{"compound": "V2TiSi2C5", "space_group": "#156", "system": "+1% biaxial strain in the (0001) plane, other dimensions held", "method": "PET-MAD-S 1.6 (machine-learned potential)", "strain energy [meV atom⁻¹]": 3.303, "direction-averaged in-plane stress σip (positive for tension) [GPa]": 4.552}
{"compound": "Pt3NiS8", "space_group": "#166", "method": "r²SCAN+D3(BJ)", "average volume per atom [Å³ per atom]": 19.1}
{"compound": "ScNb3C2P2", "space_group": "P3m1", "system": "+1% uniaxial strain along [1-100], other dimensions held", "method": "HISS", "density of states within about 0.2 eV of the Fermi energy [states/eV per atom]": 0.176, "strain energy [meV atom⁻¹]": 1.492, "uniaxial tensile stress (negative in compression) [GPa]": 3.615}
{"compound": "LaOs2Cd2C", "space_group": "P4/mmm", "method": "DFT (LDA)", "compression modulus [GPa]": 176}
{"compound": "TaIr2", "space_group": "#227", "method": "DFT-PBEsol", "formation enthalpy [eV atom⁻¹]": -0.21}
{"compound": "InLaAu2Zn2", "space_group": "#12", "method": "r²SCAN+SOC", "average volume per atom [Å³ per atom]": 20.9}
{"compound": "HfPd2In", "space_group": "#123", "system": "+0.8% biaxial strain in the (001) plane", "method": "HSEsol+SOC", "average volume per atom [Å³ per atom]": 17.7}
{"compound": "C5FeO5", "space_group": "#15", "system": "at 2 GPa", "method": "HSE06+D3", "remark": "doubtful", "orientationally averaged effective hole mass (harmonic average) [m_0]": 5.303}
{"compound": "BaNiO2", "space_group": "#63", "system": "+2.4% biaxial strain in the (100) plane, other dimensions held", "method": "DFT-HSE06", "calculated direct gap Eg,dir [eV]": 3.050, "orientationally averaged effective hole mass (harmonic average) [m_0]": 1.902, "direction-averaged in-plane stress σip (positive for tension) [GPa]": 4.298}
{"compound": "SrCa2Cu9", "space_group": "R-3m", "system": "-1% biaxial strain in the (0001) plane", "method": "WC", "density of states within about 0.4 eV of the Fermi energy [states/eV per atom]": 0.444}
{"compound": "Ti3Ga2", "space_group": "P4/mbm", "method": "DFT-HSE06", "density of states within about 0.2 eV of the Fermi energy [states/eV per atom]": 0.753, "Voigt–Reuss–Hill shear modulus [GPa]": 90.44, "Hill-averaged Young's modulus [GPa]": 221.7, "second-order elastic constant C11 [GPa]": 247.7, "second-order elastic constant C12 [GPa]": 63.33, "second-order elastic constant C13 [GPa]": 103.0}
{"compound": "C10H12As2O4", "space_group": "#2", "method": "r²SCAN+D3(BJ)-ATM", "average volume per atom [Å³ per atom]": 10.8}